Computed values

At the DFT-r2SCAN level, Bi<sub>4</sub>Co<sub>3</sub>MnO<sub>12</sub> in P1 shows a density of 8.92 g/cm³, an E<sub>compound</sub> − E<sub>competing</sub> phases of 77 meV/atom, a cohesive energy (E<sub>coh</sub>) of 4.38 eV/atom and a DOS at E<sub>F</sub> of 0.26 per eV per atom. At the r2SCAN+rVV10 level, SrZn<sub>2</sub>P<sub>2</sub> in P-3m1 shows a density of 4.60 g/cm³, an E<sub>compound</sub> − E<sub>competing</sub> phases of -99 meV/atom and a cohesive energy (E<sub>coh</sub>) of 3.32 eV/atom. At the DFT-r2SCAN level, AgBS3 in Pna21 shows a density of 3.87 g/cm³, an E<sub>compound</sub> − E<sub>competing</sub> phases of 8 meV/atom and a cohesive energy (E<sub>coh</sub>) of 3.89 eV/atom. At the DFT-PBE level, BaYCuSe<sub>3</sub> in Cmcm shows a density of 5.56 g/cm³, an E<sub>compound</sub> − E<sub>competing</sub> phases of -57 meV/atom and a cohesive energy (E<sub>coh</sub>) of 4.52 eV/atom. According to DFT-PBE, MnInO<sub>3</sub> in P6<sub>3</sub>/mmc has a density of 6.09 g/cm³, an E<sub>compound</sub> − E<sub>competing</sub> phases of -2 meV/atom, a cohesive energy (E<sub>coh</sub>) of 4.72 eV/atom and a DOS at E<sub>F</sub> of 0.08 per eV per atom. At the DFT-r2SCAN level, Cr<sub>4</sub>CoGaGe<sub>2</sub> in I4/mcm shows a density of 7.12 g/cm³, an E<sub>compound</sub> − E<sub>competing</sub> phases of 27 meV/atom, a cohesive energy (E<sub>coh</sub>) of 3.72 eV/atom and a DOS at E<sub>F</sub> of 0.56 per eV per atom. At the DFT-r2SCAN level, β-CsCoO<sub>2</sub> shows a density of 4.91 g/cm³, an E<sub>compound</sub> − E<sub>competing</sub> phases of -11 meV/atom and a cohesive energy (E<sub>coh</sub>) of 4.22 eV/atom. At the DFT-r2SCAN level, D022-ScAl<sub>3</sub> shows a density of 2.97 g/cm³, a cohesive energy (E<sub>coh</sub>) of 4.08 eV/atom and a DOS at E<sub>F</sub> of 0.47 per eV per atom. As measured, ScAl3 (Pm-3m) has a density of 3.032 g/cm³ (X-ray density). At the DFT-r2SCAN level, TaFe<sub>3</sub> in P3m1 shows a density of 10.98 g/cm³, an E<sub>compound</sub> − E<sub>competing</sub> phases of 12 meV/atom, a cohesive energy (E<sub>coh</sub>) of 5.54 eV/atom and a DOS at E<sub>F</sub> of 0.77 per eV per atom. According to DFT-r2SCAN, purple plague (AuAl2) in Fm-3m has a density of 7.68 g/cm³, an E<sub>compound</sub> − E<sub>competing</sub> phases of -183 meV/atom, a cohesive energy (E<sub>coh</sub>) of 4.02 eV/atom and a DOS at E<sub>F</sub> of 0.29 per eV per atom. Experiment gives AuAl2 (Fm-3m) a density of 7.71 g/cm³ (fcc, X-ray density from lattice constant). At the DFT-r2SCAN level, LiSbS<sub>2</sub> in Pna2<sub>1</sub> shows a density of 3.81 g/cm³, an E<sub>compound</sub> − E<sub>competing</sub> phases of 23 meV/atom and a cohesive energy (E<sub>coh</sub>) of 3.27 eV/atom. At the PBE+U level, FeF<sub>2</sub> in C2/m shows a density of 4.04 g/cm³. Experiment gives FeF2 (rutile, P42/mnm) a density of 4.28 g/cm³. At the r2SCAN+U level, MgV<sub>2</sub>O<sub>4</sub> in I4<sub>1</sub>/a shows a density of 4.22 g/cm³ and an E<sub>compound</sub> − E<sub>competing</sub> phases of -38 meV/atom. Experiment gives MgV2O4 (spinel, Fd-3m) a density of 4.246 g/cm³ (X-ray density). At the r2SCAN+U level, Fe2W3O12 in Pm shows a density of 4.17 g/cm³ and an E<sub>compound</sub> − E<sub>competing</sub> phases of 84 meV/atom. Measurements on Fe2W3O12 (tetragonal) find a density of 7150 kg/m³, or 7.15 g/cm³. At the r2SCAN+rVV10 level, Ir<sub>2</sub>Se<sub>2</sub>BrCl in P3m1 shows a density of 8.49 g/cm³ and a cohesive energy (E<sub>coh</sub>) of 4.33 eV/atom. According to r2SCAN+rVV10, BiSn<sub>2</sub>Se<sub>2</sub>Br<sub>3</sub> in Cmc2<sub>1</sub> has a density of 5.58 g/cm³, an E<sub>compound</sub> − E<sub>competing</sub> phases of 43 meV/atom and a cohesive energy (E<sub>coh</sub>) of 3.04 eV/atom.